Au1 Cu1 Pt2 (R-3m)
functional: r2SCAN meta-GGA
computed band-gap energy (incl. SOC): 0.00 eV

Fe1 Ir2 La2 (Immm)
functional: r2SCAN meta-GGA
computed band-gap energy (incl. SOC): 0.00 eV

Sr2PtAl (Amm2)
functional: r2SCAN meta-GGA
computed band-gap energy (incl. SOC): 0.00 eV

Ir1 S4 (P21/c)
functional: HSE06 hybrid DFT
computed band-gap energy (incl. SOC): 0.00 eV

Hf6 Rh5 Ru1 (Cmmm)
functional: r2SCAN meta-GGA
computed band-gap energy (incl. SOC): 0.00 eV

Bi3 Li1 O12 Ra4 (Im-3m)
functional: HSE06 hybrid DFT
computed band-gap energy (incl. SOC): 1.81 eV

Co1 Ta4 Zn1 (P4/mcc)
functional: r2SCAN meta-GGA
computed band-gap energy (incl. SOC): 0.00 eV

HfZr5Al2 (Pbam)
functional: r2SCAN meta-GGA
computed band-gap energy (incl. SOC): 0.00 eV